First-principles data

According to r2SCAN0, BeMgSi2As4 (space group I-42m) has a volume of 20.7 Å³ per atom.

At the LDA+U level, Sc2ZnHfO6 (space group R3) shows a volume of 11.2 Å³ per atom.

According to r2SCAN, Fe3CoPd2 (space group P4/mmm) (using the Fe3CoNi2 cell parameters) (remark: doubtful; without LO-TO splitting) has a highest zone-center phonon of 315 cm⁻¹.

According to r2SCAN, Ba3Lu4O9 (space group R3) (under uniaxial strain of +0.75% in the [1-100] direction) (remark: without LO-TO splitting) has a highest zone-center phonon of 682 cm⁻¹.